r²SCAN+rVV10 predicts that the silver bismuth gold selenide AgBiAuSe3 (space group P21/m) has an interband ε2 at 0.5 eV of 15, an interband ε2 at 0.75 eV of 10, an interband ε2 at 1 eV of 10, an interband ε2 at 1.25 eV of 9.9, an interband ε2 at 1.5 eV of 8.3 and an interband ε2 at 2 eV of 9.1.